Compound, Symmetry, Case, Functional, Remark, Substitutional energy [eV]
bcc Fe, #229, "molybdenum on a lattice site (Mo_Fe), site fraction 1/32", r2SCAN meta-GGA, doubtful: it includes the strain energy of another functional's geometry, 0.42
orthorhombic ordered LaAl1.5In0.5, #25, "germanium substitutional on aluminum (Ge_Al) (next to 3 Al), site fraction 1/12", DFT (PBE), doubtful: it includes the strain energy of another functional's geometry, -0.69
monoclinic ordered Ge0.8Si0.2, #8, "aluminum substitutional on germanium (Al_Ge) (site 1 of 8), site fraction 1/24", DFT-LDA, doubtful, 0.38
trigonal SnSi2Ge3, #156, "phosphorus substitutional on germanium (P_Ge) (next to 1 Ge and 3 Sn), site fraction 1/12", DFT-LDA, -, 0.08
orthorhombic CoCuAl2, #65, "gold substitutional on copper (Au_Cu) (next to 6 Al and 4 Co), site fraction 1/9", r2SCAN meta-GGA, -, 0.14
orthorhombic ordered W0.25Mo0.75S2, #25, "selenium substitutional on sulfur (Se_S) (site 1 of 4), site fraction 1/16", DFT-LDA, doubtful: it includes the strain energy of another functional's geometry, 0.89
HfTiCl8, P2, "Nb substituting for Ti, 1 in 4", PBE+D3(BJ), -, 1.85
triclinic Bi4Sb2STe8, #2, "tin substitutional on bismuth (Sn_Bi) (next to 2 S and 4 Te), site fraction 1/8", rVV10, -, 0.14
CdZnSeS, Pmm2, "As substituting for S, 1 in 8", MACE-MPA-0+D3(BJ) (machine-learned potential), -, 1.78
rhombohedral ordered Ge0.9Si0.1, #160, "antimony substitutional on germanium (Sb_Ge) (site 4 of 9), site fraction 1/36", DFT (PBEsol), doubtful: it includes the strain energy of another functional's geometry, 0.71
Pt2SSe2Te, -, "gallium substitutional on platinum (Ga_Pt) (next to 3 Se and 3 Te) in a sheet, site fraction 1/8", DFT-LDA, doubtful: it includes the strain energy of another functional's geometry, -0.33
InAl3As4, I4/mmm, "Si substituting for Al (site 2 of 2), 1 in 12", DFT (PBEsol), -, 0.59
trigonal CdZn2Se3, #156, "bismuth substitutional on selenium (Bi_Se) (next to 3 Cd and 1 Zn), site fraction 1/12", DFT-LDA, -, 2.53
chalcopyrite ZnSiAs2, -, "bismuth substitutional on silicon (Bi_Si), site fraction 1/8", DFT (PBEsol), -, 1.54
monoclinic InGaAl2SbAs3, #6, "tellurium substitutional on antimony (Te_Sb), site fraction 1/4", RPBE, doubtful: it includes the strain energy of another functional's geometry, -0.11
moissanite-6H (SiC), -, "phosphorus substitutional on silicon (P_Si) (site 1 of 3), site fraction 1/24", PW91, doubtful: it includes the strain energy of another functional's geometry, 1.89
tetragonal Ti2Pt2SiGe, #115, "cobalt substitutional on platinum (Co_Pt), site fraction 1/8", PET-OMat-S (machine-learned potential), -, 0.70
InGaN2, R3m, "Ge substituting for Ga, 1 in 7", r2SCAN meta-GGA, -, 1.44
trigonal GaBN2, #156, "lead substitutional on gallium (Pb_Ga) (site 1 of 3), site fraction 1/12", DFT (PBEsol), -, 6.26
monoclinic ordered ZnS0.8Te0.2, #8, "selenium substitutional on sulfur (Se_S) (site 2 of 4), site fraction 1/12", TPSS, doubtful: it includes the strain energy of another functional's geometry, 0.15
tetragonal ordered Ge0.5Si2.5N4, #82, "gallium substitutional on silicon (Ga_Si) (site 1 of 2), site fraction 1/10", DFT (PBEsol), doubtful: it includes the strain energy of another functional's geometry, 3.03
orthorhombic NbWCN, #25, "hafnium substitutional on tungsten (Hf_W), 1 in every 8, with -4.5% equibiaxial strain parallel to (010) in the ordered crystal's frame", SevenNet-0 (machine-learned potential), -, -2.12
hexagonal WVS4, #187, "antimony substitutional on vanadium (Sb_V), site fraction 1/4", MACE-MPA-0 (machine-learned potential), doubtful: it includes the strain energy of another functional's geometry, 4.20
tetragonal InBi, #129, "lead substitutional on indium (Pb_In), site fraction 1/16", SevenNet-l3i5 (machine-learned potential), -, 0.07
α-quartz SiO2, #152, "aluminum substitutional on silicon (Al_Si), site fraction 1/9", PBE+D4, doubtful: it includes the strain energy of another functional's geometry, 2.27
Ga2Al3, C2/m, "In substituting for Ga, 1 in 12", r²SCAN+D3(BJ)-ATM, doubtful: it includes the strain energy of another functional's geometry, 0.47
Hf3ZrSe5Te3, Pm, "I substituting for Se (site 2 of 5), 1 in 10", SevenNet-0+D3(BJ) (machine-learned potential), -, 0.00
rhombohedral Zr3Ge3N8, #146, "carbon substitutional on nitrogen (C_N) (next to 3 Ge), site fraction 1/16", SevenNet-0 (machine-learned potential), -, 1.58
tetragonal SnSiTe, #129, "phosphorus substitutional on tellurium (P_Te), site fraction 1/8", DFT-LDA, doubtful: it includes the strain energy of another functional's geometry, 0.78
Sn2Si3C4Ge, Cm, "B substituting for C (site 4 of 4), 1 in 12", r2SCAN meta-GGA, -, -0.35
rocksalt PbTe, #225, "arsenic substitutional on tellurium (As_Te), site fraction 1/16", DFT (PBEsol), doubtful, 1.16
trigonal In2AlAsSb2, #156, "cadmium substitutional on aluminum (Cd_Al), site fraction 1/4", SevenNet-0 (machine-learned potential), -, 0.02